DFT results

| Compound | Functional | Calculated band gap [eV] |
|---|---|---|
| spinel Ge2SiN4 | HSE06 | 3.05 |